| Compound | Symmetry | Method | Result |
|---|---|---|---|
| YZnF₅ | C2/c, #15 | r2SCAN meta-GGA | shortest Zn–F distance 1.96 angstrom; shortest Y–F distance 2.13 angstrom |
| Hf3CoAl3Si2 | P-62m | r2SCAN meta-GGA | reflectivity (450 nm) 51 %; reflectivity (550 nm) 52 %; reflectivity (633 nm) 53 %; reflectivity (650 nm) 54 % |
| Pd₂Ag₄Au₃ | C2/m, #12 | r2SCAN meta-GGA | avg. Bader charge (Pd) -0.07 e; avg. Bader charge (Ag) 0.20 e; avg. Bader charge (Au) -0.22 e |
| CoSc₂TiO₆ | R3, #146 | r2SCAN+U shifted to the HSE06 gap | refractive index for 589 nm light polarised normal to the c axis 2.23; refractive index along the c axis at 589 nm 2.16 |
| LiCa₃FeO₆ | R-3c, #167 | r2SCAN+U | hole eff. mass (ab plane) 4.0 m_e; m_h* (∥ c) 2.3 m_e |
| MnAu₈Al₂ | P-1, #2 | r2SCAN meta-GGA | avg. Bader charge (Mn) 1.09 e; avg. Bader charge (Au) -0.64 e; avg. Bader charge (Al) 2.02 e |
| Ca₂RhPt₃Ga₄ | P-4m2, #115 | r2SCAN meta-GGA | ⟨V_Bader⟩(Ca) 13.6 Å^3; ⟨V_Bader⟩(Rh) 20.6 Å^3; ⟨V_Bader⟩(Pt) 26.4 Å^3; ⟨V_Bader⟩(Ga) 14.6 Å^3 |
| GaPO4 | C2221 | r2SCAN meta-GGA | energy separation between the two highest valence bands 0.00 eV |